DFT results

Within r²SCAN, Mn7Ni (Pmmm) (+4.5% biaxial strain in the (001) plane, other dimensions held) (remark: doubtful: the cells may be in different spin or electronic states, so their differences needn't come from the stated change) is found to have a density of electronic states g(E) within roughly 0.2 eV on either side of the Fermi level of 0.886 states/eV per atom, a spin polarization near E<sub>F</sub> of 11.76 % and a maximum local spin moment of 3.167 Bohr magnetons.

MnP-type molybdenum monoarsenide (No. 62) (+6.75% shear strain between [001] and [010]) was studied in HSE, where its density of electronic states g(E) within roughly 0.2 eV on either side of the Fermi level equals 0.384 states/eV per atom, its strain energy equals 16.63 meV per atom and its stress in shear equals 4.689 GPa.

Co1 Li4 N2 (No. 71) was studied in PET-OMat-S (machine-learned potential), where its Voigt–Reuss–Hill shear modulus equals 28.51 GPa, its E<sub>VRH</sub> equals 71.77 GPa, its Poisson's ratio from the Hill-averaged bulk and shear moduli equals 0.259, its polycrystalline longitudinal sound velocity equals 6.236 km/s, its isotropic aggregate V<sub>S</sub> equals 3.557 km/s and its θ<sub>D</sub>^el equals 513.0 K.

Within r²SCAN, barium hexafluoronickelate(IV) (BaNiF<sub>6</sub>) (No. 166) (+4.5% biaxial strain in the (0001) plane, other dimensions held) (remark: doubtful) is found to have a reciprocal of the direction-averaged inverse hole effective mass of 5.705 mₑ.